Calculated properties

| Crystal | Symmetry | System | Method | Remark | Result |
|---|---|---|---|---|---|
| Li3UF6 | P21/m, #11 | - | harmonic phonons (r2SCAN+U, with PBEsol+U's Born charges) | - | softest zone-centre optic mode frequency (r²SCAN+U, negative when imaginary) 36 1/cm; average phonon frequency (r2SCAN+U) 291 1/cm; E_ZPE (r²SCAN+U) 54.0 meV per atom; upper limit of the r²SCAN+U phonon spectrum 643 1/cm |
| CaYTe2 | P4/mmm, #123 | - | DFT (r2SCAN) | - | lowest plasma energy ħω_p over all polarisations 4.08 eV; plasma frequency anisotropy ω_p,mid/ω_p,max along the principal axes 1; solar absorptivity of a planar surface 62 %; visible light transmission (VLT) at 10 nm film thickness 91 %; quasi-static Q_LSPR (−ε_1/ε_2) at 633 nm 0.00; reflectance R at λ = 633 nm 5 % |
| LaCuO3 | Pnma, #62 | temperature: 300 | Boltzmann equation in the hybrid HSE06 | - | orientationally averaged κ_ph at room temperature from the BTE with HSE06 force constants 8.48 W m⁻¹ K⁻¹; smallest principal value of the lattice thermal conductivity tensor at room temperature (HSE06) 5.21 W m⁻¹ K⁻¹; HSE06 anisotropy ratio (max/min) of the lattice thermal conductivity at room temperature 2.5; mean relative phonon linewidth at room temperature (HSE06) 1.6 %; off-diagonal fraction κ_OD/κ_L at room temperature from phonon Boltzmann transport at the HSE06 level 3.82 % |
| MgPd3B | I4/mcm, #140 | - | DFT (r2SCAN) | - | net spin moment 0.0 μB per atom |
| CoAuO2 | Pna21, #33 | - | r2SCAN+U | - | calculated density 7.73 g/cm3; signed distance to the hull of all other phases (positive above) 297 meV per atom |
| Bi7Pt10O24 | P1, #1 | - | a learned potential, on a structure that the potential relaxed and DFT didn't | - | MLIP-relaxed volume (no DFT relaxation) 12.81 Å³ per atom; energy of formation ΔE_f from a machine-learned interatomic potential at the geometry optimized with that potential rather than DFT -0.794 eV/atom; machine-learned force field energy above the hull of competing phases (MLFF-optimised geometry, not optimised by DFT) 59 meV per atom |
| ZnGe5As2 | P-4m2, #115 | temperature: 300 | Boltzmann equation in PET-MAD, on a structure that the potential relaxed and DFT didn't | without scattering by electrons | MLIP-based phonon thermal conductivity in the b direction at room temperature from Boltzmann transport theory 30.52 W m⁻¹ K⁻¹; κ_L,c(300 K) from MLIP + phonon BTE 22.50 W m⁻¹ K⁻¹ |
| VFeAl4 | P4/mmm, #123 | - | DFT (r2SCAN) | - | maximum local magnetic moment 1.88 μB; magnetisation μ_0M 0.00 T; Fermi-level spin polarization magnitude 0.00 %; energy by which FM order is favored over the best competing order -130 meV per magnetic atom |
| HfTaC2 | R-3m | - | DFT (r2SCAN) | - | rms Fermi velocity 8.30 10⁵ m/s; Drude plasma frequency for E ∥ a 6.30 eV; plasma energy along the b direction 6.30 eV; plasma energy along the c direction 6.67 eV |
| SiP3H | R3 | - | TASK | - | calculated E_g,dir^TASK − E_g,fund^TASK 0.51 eV |
| Zn4GeO6 | P3, #143 | - | hybrid DFT (HSE06) | - | calculated E_g (direct) 3.39 eV; calculated band gap with SOC 3.39 eV; calculated density 4.88 g/cm3; signed distance to the hull of all other phases (positive above) 42 meV per atom |
| W3Mn | Fm-3m | - | Meep, on r2SCAN+rVV10 | - | wire grid polarizer contrast ratio at 365 nm 39.3 dB; wire grid polarizer transmission (365 nm) 64 % |
| Li4RuGa2 | R-3m | - | DFT (r2SCAN) | - | direction-averaged CLTE at room temperature (full QHA with r2SCAN) 42.1 ×10⁻⁶ K⁻¹; absolute ratio of negative- to positive-Grüneisen mode contributions to thermal expansion at room temperature, calculated with r²SCAN 2 %; Young's modulus times the square of the r2SCAN mean linear thermal expansion coefficient at room temperature 64.3 J/(m³ K²) |
| CsPbF3 | P4mm | (210) surface | r2SCAN+rVV10 | - | E_surf 0.3 J m⁻² |
| SiPF7 (301) surface | Pmn21, #31 | - | r2SCAN+rVV10 | - | E_surf 0.1 J m⁻² |
| Ba8Pd3Pt2 | C2/m, #12 | - | the bands' velocities (r2SCAN, with PBEsol's spin-orbit correction) | - | unscreened free-carrier plasma energy (r2SCAN meta-GGA, any SOC correction included) 2.05 eV |